First-principles data

LAK on r²SCAN geometries run on amorphous gallium zinc oxide with an atomic Ga:Zn ratio of 5:1, metal with a share of the trapped electrons at an O vacancy (charge 0) (remark: such values missed their lab check; a learned potential made the glass; some sites include a lasting rearrangement of the glass) finished: mean abs(C_Q) of ⁷¹Ga for 60 sites with Ga as that atom = 23.5 MHz, lowest gallium-71 quadrupolar coupling magnitude C_Q across 60 sites where the atom is gallium = 11.0 MHz, ⁷¹Ga nuclear quadrupole coupling constant C_Q (largest absolute value, 60 sites with Ga in that position) = 38.1 MHz, 1σ spread in the absolute ⁷¹Ga quadrupole coupling constant C_Q across 60 sites where the atom is Ga = 6.2 MHz, ⁷¹Ga mean absolute C_Q over 50 sites bonded to 3 O = 24.2 MHz, ⁷¹Ga mean absolute C_Q over 10 sites bonded to 4 O = 20.3 MHz